First-principles data

## Zn8Ni2Li3 (I-43m)
RPBE results
remark: +0.84 eV on another face
adsorption energy of H less that of OH by RPBE: 0.26 eV

## AlZnCuPt4Li (P4/mmm)
RPBE results
remark: +0.31 eV on another face
adsorption energy of H less that of OH by RPBE: -0.45 eV

## Tl5Pd19 (Pmm2)
RPBE results
remark: −1.16 eV on another face
adsorption energy of H less that of OH by RPBE: -0.90 eV

## Zn2Ag13 (P-1)
RPBE results
remark: −0.03 eV and +0.04 eV on other faces
adsorption energy of H less that of OH by RPBE: 0.23 eV